Calculated properties

the reaction HCl* → Cl* + H* on Si-terminated C54-TiSi2(111) precovered with 10.3 Cl per nm², 1.36 nm² cell / harmonic transition-state theory on r2SCAN+rVV10//rev-vdW-DF2 (remark: the same calculation in rev-vdW-DF2 missed its lab check on clean surfaces' barriers; the surface itself rearranges; the layer rearranges into a lower form than its reference; an adsorbed state may be short-lived; the layer has a lower arrangement that the search missed; counts from the reactant's rearranged layer; may include a further rebuilding of the surface; the saddle is mainly another motion than the bond's breaking) / log10 of the forward rate constant in s⁻¹ (200 °C) 4.7 / log10 of the forward rate constant in s⁻¹ (300 °C) 5.9 / log10 of the forward rate constant in s⁻¹ (400 °C) 6.7 / log10 of the backward rate constant in s⁻¹ (300 °C, per site at unit coverages) 0.1
reaction Ti(N(CH3)2)2(NH2)Cl* → Ti(N(CH3)2)2(NH2)* + Cl* on N/Ti-terminated TiN(100) / harmonic transition-state theory on optB88-vdW//rev-vdW-DF2 (remark: the same calculation in rev-vdW-DF2 missed its lab check on barriers) / log10 of the forward rate constant in s⁻¹ (200 °C) 3.8 / log10 of the forward rate constant in s⁻¹ (300 °C) 5.7 / log10 of the forward rate constant in s⁻¹ (400 °C) 7.1
RuAl [Pm-3m, no. 221], isolated [110] nanowire with a diameter of 0.49 nm, made, 6 atoms per repeat, as Al3Ru3 / r²SCAN (remark: this method missed its lab check on elements' work functions; partly reconstructed from the ideal cut; magnetic here, unlike the bulk, perhaps spuriously) / work function 4.17 eV
NiSi [Pnma, no. 62], Si_Ni–V_Ni defect complex / GGA-PBEsol (remark: the same calculation in r2SCAN missed its lab check on diffusion in compounds; a lower path may exist) / migration barrier (along c) 2.27 eV / activation energy of diffusion, formation plus migration (along c, stoichiometric crystal at 300 °C) 5.72 eV / migration barrier counted from the lowest metastable state on its path (along c) 2.16 eV
molecule of O2 occupying an interstice in an amorphous oxide of Ga and Zn in the atomic ratio 1:5, at a site beside a void where it rests at charge 0 as a triplet O2 molecule, with O bonded to Zn at 2.44 Å, and O bonded to Zn at 2.40 Å / r²SCAN (remark: a learned potential made the glass; not checked against measurements, and a related check on crystals missed; one site in one model) / effective correlation energy U 0.05 eV
gaseous Nb(CH3O)5, 10 Pa in 100 Pa of N2 / unimolecular rate theory on ωB97M(2)//PBE0-D3(BJ) (remark: the same calculation in ωB97M-V missed its lab check on main-group rates; faster routes may be missing) / log10 of the total one-step unimolecular decomposition rate in s⁻¹ (100 °C) -15.4 / log10 of the total one-step unimolecular decomposition rate in s⁻¹ (200 °C) -7.8 / log10 of the total one-step unimolecular decomposition rate in s⁻¹ (300 °C) -3.9 / log10 of the total one-step unimolecular decomposition rate in s⁻¹ (400 °C) -1.5 / temperature at which the total one-step unimolecular decomposition rate reaches 0.01 s⁻¹ 375 °C
gas-phase dissociative ionization e⁻ + Rh(C5Me5)(cod) → Rh(cod)⁺ + C5Me5 + 2 e⁻, cod: 1,5-cyclooctadiene / PBE0-D3(BJ)//ωB97X-D3(BJ) (remark: not checked against measurements) / thermochemical threshold energy at 0 K 9.75 eV
the transition state of the gas-phase reaction Ru(C6H6) + Si(OH)4 → RuH(OSi(OH)3)(C6H6), triplet path; second reactant: a molecular model of a silanol, in a model with no Si-H; surface modeled: silica / ωB97X-D3(BJ) (remark: another of the model's groups binds in the highest saddle, which may lie too low) / magnitude of the imaginary frequency 1224 cm-1 / total Hirshfeld charge on the first reactant's atoms 0.27 e / net spin population on the first reactant's atoms 1.81
single gas-phase pair of neutral Na and Sb atoms, lowest electronic state found, relative to the separate atoms / scalar-relativistic r2SCAN (remark: not checked against measurements) / interaction energy (0.2 Å apart) 10069.6 eV / interaction energy (0.25 Å apart) 6199.9 eV / interaction energy (0.3 Å apart) 4106.4 eV / interaction energy (0.35 Å apart) 2864.9 eV / interaction energy (0.4 Å apart) 2041.9 eV / interaction energy (0.45 Å apart) 1472.1 eV
clean copper (111) surface, reaction Mo(NMe2)4 → Mo(NMe2)3* + NMe2* (Mo(NMe2)4 = tetrakis(dimethylamido)molybdenum), 0.88 nm² cell / r2SCAN+rVV10 (remark: crowded by its periodic images; the saddle may be that of another motion) / Mo-N distance at the transition state (a bond that the reaction breaks) 3.36 Å / lower bound on the transition state's imaginary frequency 119 cm-1
amorphous In-Ga-Zn oxide (In:Ga:Zn = 4:2:3), O atom (bonded to 2 In and 1 Zn at 1.94 to 2.06 Å), defect-free, quenched sample 5 / r2SCAN with semicore states (remark: such values missed their lab check; a learned potential made the glass; the sign means little, as η is near 1) / quadrupole coupling C_Q of ¹⁷O -5.40 MHz
h-BN, cadmium at the boron position (Cd_{B}) / DD-RSH-CAM (remark: this charge state isn't settled) / distance from the Cd atom to its nearest neighbour, N (charge +1) 2.15 Å / displacement of the Cd atom from the lattice site (charge +1) 1.31 Å / distance from the Cd atom to its nearest neighbour, N (charge 0) 2.08 Å / displacement of the Cd atom from the lattice site (charge 0) 1.21 Å / distance from the Cd atom to its nearest neighbour, N (charge -1) 2.05 Å / displacement of the Cd atom from the lattice site (charge -1) 1.16 Å
Y_Hf defect at the head-to-tail 90° (011) domain wall in Pca21 Hf0.5Zr0.5O2, a twin that exchanges b and c, by the operation (a,c,b), cations ordered in planes that alternate along a, charge -1, defect at (0, 0, 0) of the non-polar parent's cell, one defect per 75 Å² of wall / r2SCAN+rVV10 (remark: not checked against measurements; the periodic cell distorts the wall's potential step; a deeper place may be missing; uncorrected for its images' field, which can attract the wall) / binding energy to the wall (positive if they attract) 0.072 eV
the gas-phase reaction Ru(PhEt)(chd) → Ru(chd) + PhEt, PhEt: ethylbenzene, chd: 1,3-cyclohexadiene / RPBE//PBE0-D3(BJ) (remark: not checked against measurements) / reaction enthalpy at 298 K 222.5 kJ/mol
transition structure for formation of SiH3I and AlH2I via gas-phase ligand exchange of SiH2I2 with AlH3, singlet path / ωB97X-D3(BJ) / magnitude of the imaginary frequency 58 cm-1 / Si-Al distance (additional bond between the two reactants) 2.98 Å / Si-Al Mayer bond order (additional bond between the two reactants) 0.17 / total Hirshfeld charge on the first reactant's atoms 0.07 e
α-cristobalite SiO2(101) with 4.9 Si-H per nm², etch step (*O)3SiH + HF(g) + NH3(g) → (*O)2SiHF + *OH + NH3(g) (HF breaking the Si-O back bond, with NH3 as the proton's relay), 1.63 nm² cell / r2SCAN+rVV10 (remark: not checked against measurements) / co-adsorption energy of both molecules before reaction (negative if bound) -0.98 eV / reaction energy (from the separated reactants to the separated products) 0.02 eV / reaction energy (from the separated reactants to the separated products, at the best site found) -0.42 eV / reaction energy (from the separated reactants to the adsorbed products, before desorption) -0.61 eV
Ta_Mo defect in a free-standing 2H-MoSe2 monolayer / rev-vdW-DF2 (remark: such values missed their lab check) / transition level above valence band (0/-1) 0.43 eV / transition level below conduction band (0/-1) 1.07 eV / transition level relative to the vacuum level (0/-1) -5.11 eV
amorphous InGaZnO4 of low density (4.75 g/cm³), Ga atom (neighbours O at 1.81, 1.87 and 1.87 Å; H at 1.61 Å; nearest metal Zn at 3.03 Å; 1.61 Å from the defect) at an O vacancy holding one H (charge -1; as H on metal; the missing O was bonded to 2 Ga and 1 Zn; nearest metals Zn at 1.7 Å, Ga at 1.7 Å, Ga at 2.9 Å, Ga at 3.5 Å and In at 3.8 Å) / r2SCAN ΔSCF (remark: not checked against measurements; a learned potential made the glass; metals trap two of the electrons, and in HSE06 such forms are almost never as stable as charge +1; without the cell's charged background, about 0.2 eV higher per unit of positive charge) / core-level Ga 2p binding-energy shift (relative to its element's mean in the defect-free film) -0.23 eV
gas-phase reaction Hf(CH3)2Cp2 + SiF(OH)(OSiH3)2 → Hf(OSiF(OSiH3)2)(CH3)2Cp + CpH, second reactant: a molecular model of a silanol beside a fluoride; surface modeled: silica / ωB97X-D3(BJ) / H-C distance (new bond in the second product) 1.11 Å / H-C Mayer bond order (new bond in the second product) 0.92
O at an interstitial site in amorphous In-Ga oxide (In:Ga = 2:1 at. ratio), at a site where it rests at charge 0 as a peroxide ion, with O bonded to In at 2.14 Å, In at 2.15 Å, and O bonded to In at 2.27 Å, In at 2.28 Å, In at 2.63 Å, Fermi level at the conduction band minimum, against ½O2 / HISS (remark: a learned potential made the glass; not checked against measurements, and a related check on crystals missed; a single hole may be bound too weakly; one site in one model; a lower form of another sort isn't counted) / formation energy (charge -1) 0.34 eV
0°-aligned InSe bilayer with one layer shifting laterally from AbbA BccB to AbbA CaaC registry, at +1% biaxial strain, sites lettered from the bottom, anions in capitals / rev-vdW-DF2 (remark: not checked against measurements) / lattice constant (fixed at the lone layer's with this strain) 4.075 Å / change in the electrostatic potential step (vacuum above minus below) 7.5 mV / switchable 2D polarization (half the magnitude of the change in the vertical dipole per area) 0.033 pC/m / 2D elastic constant C11 of one layer 48.7 N/m / 2D elastic constant C12 of one layer 12.1 N/m
atomic Br adsorbed on H-covered Ru(0001) (1 ML H in fcc sites), coverage 0.99 per nm² / r2SCAN+rVV10 (remark: a bond of the surface opens) / deformation energy of the surface 0.94 eV / interaction energy of the deformed adsorbate and surface -3.37 eV / nonlocal dispersion term of the adsorption energy -0.25 eV / zero-point energy change on adsorption 0.02 eV / highest harmonic wavenumber of the adsorbate 186 cm-1
bixbyite In2O3, beryllium at the indium position (Be_{In}), on the In site with 6 O neighbours at a mean 2.19 Å, net spin 2 μB at charge +1 and 1 μB at charge 0 / HSE (remark: the same atoms are lower as another defect; the host also self-traps holes; such energies were too low in their lab check) / vertical photoionization energy (hole release from charge +1) 1.98 eV
polar orthorhombic (Pca21) HfO2 with Ti on 6.25% of the cation sites, (111) film at +1% biaxial strain, one quasi-random Hf30Ti2O64 cell, single domain, axis 1 the long one and 3 along the polarization as counted from fluorite / GGA-PBEsol (remark: not checked against measurements) / piezoelectric constant e33 -1.76 C/m² / piezoelectric constant e31 -2.96 C/m² / piezoelectric constant e32 -2.04 C/m² / piezoelectric constant e15 -0.54 C/m² / piezoelectric constant e24 0.58 C/m²